r2SCAN run on SrSi2O5 (Cmce), (001) surface, ending in Sr over 2 O finished: scalar surface stress ½ Tr f (positive if tensile) = 0.0 N/m
r2SCAN run on Tm2Al3Si2(001) (C2/m), Si-terminated, with Tm beneath finished: scalar surface stress ½ Tr f (positive if tensile) = 2.3 N/m
r2SCAN run on ζ-FeZn13(110), Zn-terminated, with 2 Zn beneath finished: scalar surface stress ½ Tr f (positive if tensile) = 2.2 N/m
r2SCAN run on BaCa3Zn2 (P4mm), (100) surface, ending in half a plane of Ca2Zn over BaCaZn finished: scalar surface stress ½ Tr f (positive if tensile) = 0.2 N/m
r2SCAN run on Mg13Ir3(11-20) (R-3c), terminated by half a plane of Mg, with 2 Mg beneath finished: scalar surface stress ½ Tr f (positive if tensile) = 0.8 N/m
r2SCAN run on Pd2Be (I4/mmm), (103) surface, ending in Pd over Be finished: scalar surface stress ½ Tr f (positive if tensile) = 2.0 N/m
r2SCAN run on Pd2MnSn(110) (Fm-3m), Pd2MnSn-terminated, with Pd2MnSn beneath finished: scalar surface stress ½ Tr f (positive if tensile) = 2.1 N/m
r2SCAN run on RuZn3(101) (I4/mmm), terminated by half a plane of Zn, with Zn, Zn and Ru beneath finished: scalar surface stress ½ Tr f (positive if tensile) = 1.8 N/m
r2SCAN run on Pr2Ni5B4(20-1) (C2/m), B-terminated, with Pr beneath finished: scalar surface stress ½ Tr f (positive if tensile) = 2.3 N/m
r²SCAN+rVV10 run on C5H5CoN5O3(010) (P-1), N-terminated, with H beneath finished: scalar surface stress ½ Tr f (positive if tensile) = 0.2 N/m
r2SCAN run on ZnS (P3m1), (11-20) surface, ending in ZnS over ZnS finished: scalar surface stress ½ Tr f (positive if tensile) = 0.2 N/m
r2SCAN run on La2YSi2(100) (P4/mbm), terminated by half a plane of Y, with Si beneath finished: scalar surface stress ½ Tr f (positive if tensile) = 0.8 N/m
r2SCAN run on SnRuTe (P21/c), (100) surface, ending in Te over Ru finished: scalar surface stress ½ Tr f (positive if tensile) = 1.2 N/m
r²SCAN+rVV10 run on wurtzite-stannite Ag2HgSnS4(010), Ag2S2-terminated, with S beneath finished: scalar surface stress ½ Tr f (positive if tensile) = 0.1 N/m
r2SCAN run on PuSn2 (I41/amd), (001) surface, ending in Sn over Pu finished: scalar surface stress ½ Tr f (positive if tensile) = 0.2 N/m
r2SCAN run on Hf2Zr2C3(100) (C2/m), terminated by half a plane of C, with HfZr beneath finished: scalar surface stress ½ Tr f (positive if tensile) = 1.1 N/m
r2SCAN run on SrLa2Ta2N6(001) (I4/mmm), N-terminated, with La beneath finished: scalar surface stress ½ Tr f (positive if tensile) = 1.4 N/m
r2SCAN run on Fe3AlC(01-12) (R-3m), terminated by half a plane of Fe, with FeAlC beneath finished: scalar surface stress ½ Tr f (positive if tensile) = 1.6 N/m
r²SCAN+rVV10 run on Ba3Al2S6(11-1) (C2/c), BaS-terminated, with S beneath finished: scalar surface stress ½ Tr f (positive if tensile) = 0.2 N/m
r2SCAN run on La2Ni5C3(001) (P4/mbm), terminated by half a plane of La2Ni, with Ni4C3 beneath finished: scalar surface stress ½ Tr f (positive if tensile) = 1.8 N/m
r2SCAN run on Cr2As(001) (P4/nmm), Cr-terminated, with As beneath finished: scalar surface stress ½ Tr f (positive if tensile) = 0.9 N/m
r2SCAN run on Lu6FeSb2(10-10) (P-62m), Lu-terminated, with Sb beneath finished: scalar surface stress ½ Tr f (positive if tensile) = 0.0 N/m
r2SCAN run on ZrCrSi(100) (Pnma), Zr-terminated, with Cr beneath finished: scalar surface stress ½ Tr f (positive if tensile) = 0.1 N/m
r²SCAN+rVV10 run on TaS5(012) (P21/m), terminated by half a plane of S, with S, Ta, S, S, S, half a plane of S and S beneath finished: scalar surface stress ½ Tr f (positive if tensile) = 0.3 N/m